Calculated properties

formula, space group, theory, density of states at the Fermi energy including spin-orbit interaction [per eV per atom]
LaAu4Ge, Cmcm, r2SCAN, 0.32
Ca1 Np3 O12 Rb2, No. 12, r2SCAN, 0.53